Simulation summary

HfZrO4 (Cmmm), interstitial Cr
functional: DFT-r2SCAN
remark: a lower state may be missing
Cr site-projected magnetic moment inside the PAW augmentation sphere, defect charge +4: 1.80 μ_B
Cr site-projected magnetic moment inside the PAW augmentation sphere, defect charge +3: 2.54 μ_B
Cr site-projected magnetic moment inside the PAW augmentation sphere, defect charge +2: 1.90 μ_B

ScAl7N8 (Cm), Cr on Al's site, an ordered alloy, on the 2a site with 4 N neighbours at a mean 1.91 Å
functional: DFT-r2SCAN
Cr site-projected magnetic moment inside the PAW augmentation sphere, defect charge +2: 1.04 μ_B
Cr site-projected magnetic moment inside the PAW augmentation sphere, defect charge +1: 1.82 μ_B
Cr site-projected magnetic moment inside the PAW augmentation sphere, defect charge 0: 2.52 μ_B
Cr site-projected magnetic moment inside the PAW augmentation sphere, defect charge -1: 3.04 μ_B
Cr site-projected magnetic moment inside the PAW augmentation sphere, defect charge -2: 3.47 μ_B